HfZr2SiO8 (Pm) was studied in PBE, where its calculated min. direct gap equals 2.816 eV.
β-Si3N4 ([11-20]–[1-100] shear strain: +3%) was studied in PBE, where its calculated min. direct gap equals 4.519 eV. In experiments on unstrained Si3N4 (c (cubic), Fd-3m), the band gap is 4.8 eV.